compound  symmetry  case  theory  remark  electron affinity [eV]
Pb₂CGe (112̄0)  R3m  film thickness 4.0 Å  PBEsol  -  4.0
ullmannite-type IrSbSe (001)  P2₁3  film thickness 9.3 Å  HSE12  -  4.4
CaTaNO₂ (100)  I4/mcm  film thickness 8.1 Å  r2SCAN+D3(BJ)  -  3.2
SrMnTeO₆ (112̄0)  P312  film thickness 5.1 Å  r2SCAN+rVV10  -  5.0
BaAg2SiS2Te2  C2  (100) surface, 17.8 Å film  r2SCAN-L  doubtful: the cells may differ in a second way, such as a distortion that only some of them made, so their differences needn't come from the stated change  3.9
AgCuSnTe3  P21/m  (010) surface, 4.3 Å film  HISS  doubtful: this k-mesh is coarse for a metal  4.5
CaMg₅Se₆ (010)  C2/m  film thickness 17.6 Å  r²SCAN  -  3.7
AlHfNbO₆ (100)  P4₂nm  film thickness 7.0 Å  PBEsol  -  5.0
VPtSe₄  -  isolated sheet  PBEsol+SOC  doubtful  4.7
CaLa₂ZrO₆ (010)  P2₁/c  film thickness 6.0 Å  LDA  -  2.3
BaThSb₂ (112̄0)  R3̄m  film thickness 11.5 Å  r²SCAN  -  3.3
chalcopyrite zinc tin nitride (110)  I4̄2d  film thickness 10.0 Å  r²SCAN  -  4.9
Ag₂CuPS₄ (100)  I4̄  film thickness 8.3 Å  r²SCAN  -  4.0
ZnSb₂ (001)  P2₁/c  film thickness 8.6 Å  HSEsol+SOC  -  3.7
In₃SeF₇  -  O_F (site 1 of 3) in a sheet, 1 out of 21  HSE06  doubtful  7.7
InGa4AsSb4  Cm  (010) surface, 4.3 Å film  HSE06  -  3.6
WMoS₂Se₂  -  isolated sheet  vdW-DF-cx  doubtful  3.9
InGa₃N₂Sb₂ (112̄0)  R3m  film thickness 5.7 Å  HSE06  -  4.4
GaCl (gallium monochloride)  C2/m  isolated sheet, layer number N = 1  HSE06+D3  -  3.6
BaCuPS₄ (100)  I4̄  film thickness 6.8 Å  HISS  -  2.2
CaLaAsSe  R3m  (11-20) surface, 12.8 Å film  HISS  -  2.9
Hg2Zn2STe3  Cm  (010) surface, 10.8 Å film  HSE06  -  4.0
Mg₂CdHgSe₄ (112̄0)  P3m1  film thickness 6.4 Å  N12  -  3.7
LiH₂N  -  neutral Va_H in a sheet, periodic cell with 48 atoms  LDA  -  4.3